Task: estimate the r²SCAN with independent particles and HSEsol's gap result for copper tantalum telluride (space group P-43m, no. 215) (gap: own, wavelength: 589, thickness: 500).
Answer: difference in optical absorption threshold between polarizations 0.00 eV, abs. coeff. (589 nm) 0.00 per μm, theoretical maximum solar cell efficiency for a film 500 nm thick 11.1 % and electronic contribution to the relative permittivity at the independent-particle level 8.99